DFT results

formula	symmetry	system	theory	remark	result
Ta₅Cr₄	I4/mmm	-	PET-OMat-S (machine-learned potential)	-	C44 48.51 GPa; νH 0.369; longitudinal sound velocity vl (polycrystalline) 4.628 km s⁻¹; transverse sound velocity vt of the polycrystalline aggregate 2.109 km s⁻¹; Debye temperature (elastic) 284.9 K
Ta3Ge	I-4	on the lattice of Ta3Si	PET-MAD-S 1.6 (machine-learned potential)	-	C44 74.68 GPa; νH 0.313; longitudinal sound velocity vl (polycrystalline) 4.503 km s⁻¹; transverse sound velocity vt of the polycrystalline aggregate 2.349 km s⁻¹; Debye temperature (elastic) 305.7 K
Fe₈Hg	I4/mmm	-	PET-OMat-S (machine-learned potential)	-	C44 88.10 GPa; νH 0.315; longitudinal sound velocity vl (polycrystalline) 4.702 km s⁻¹; transverse sound velocity vt of the polycrystalline aggregate 2.442 km s⁻¹; Debye temperature (elastic) 348.6 K
MnNi₄	I4/m	-	MEAM (force field)	-	C44 101.6 GPa; νH 0.320; longitudinal sound velocity vl (polycrystalline) 5.762 km s⁻¹; transverse sound velocity vt of the polycrystalline aggregate 2.967 km s⁻¹; Debye temperature (elastic) 441.7 K
HgMg2S2Se	P3m1	-	MACE-MPA-0 (machine-learned potential)	-	C44 11.59 GPa; νH 0.367; longitudinal sound velocity vl (polycrystalline) 4.037 km s⁻¹; transverse sound velocity vt of the polycrystalline aggregate 1.851 km s⁻¹; Debye temperature (elastic) 210.3 K
RuCo₄NiAl₂	R3̄m	-	PET-OMat-S (machine-learned potential)	-	C44 48.47 GPa; νH 0.369; longitudinal sound velocity vl (polycrystalline) 5.711 km s⁻¹; transverse sound velocity vt of the polycrystalline aggregate 2.600 km s⁻¹; Debye temperature (elastic) 382.4 K
Ba₃LaAg₄	R3̄m	-	PET-OMAD-S (machine-learned potential)	-	C44 10.03 GPa; νH 0.336; longitudinal sound velocity vl (polycrystalline) 2.623 km s⁻¹; transverse sound velocity vt of the polycrystalline aggregate 1.305 km s⁻¹; Debye temperature (elastic) 139.4 K
BiTl₂FeO₆	R3	-	hybrid DFT (HSE06)	not the ground state	C44 43.88 GPa; highest spin moment of any atom 4.167 Bohr magnetons; νH 0.364; longitudinal sound velocity vl (polycrystalline) 4.719 km s⁻¹; transverse sound velocity vt of the polycrystalline aggregate 2.179 km s⁻¹; Debye temperature (elastic) 306.1 K
CaFeNiSi2	I-4m2	-	hybrid DFT (HSE06)	-	C44 91.26 GPa; νH 0.191; longitudinal sound velocity vl (polycrystalline) 7.128 km s⁻¹; transverse sound velocity vt of the polycrystalline aggregate 4.407 km s⁻¹; Debye temperature (elastic) 588.3 K
Ca₂Zn₇Al	P4̄m2	-	SevenNet-0 (machine-learned potential)	-	C44 19.12 GPa; νH 0.388; longitudinal sound velocity vl (polycrystalline) 3.831 km s⁻¹; transverse sound velocity vt of the polycrystalline aggregate 1.640 km s⁻¹; Debye temperature (elastic) 206.0 K
Cs₃WO₈	I4̄2m	-	PET-OMat-S (machine-learned potential)	-	C44 7.92 GPa; νH 0.303; longitudinal sound velocity vl (polycrystalline) 2.752 km s⁻¹; transverse sound velocity vt of the polycrystalline aggregate 1.462 km s⁻¹; Debye temperature (elastic) 179.4 K
ZrHg₂Sb	I4̄m2	-	PET-OMAD-S (machine-learned potential)	-	C44 31.45 GPa; νH 0.348; longitudinal sound velocity vl (polycrystalline) 3.333 km s⁻¹; transverse sound velocity vt of the polycrystalline aggregate 1.609 km s⁻¹; Debye temperature (elastic) 193.4 K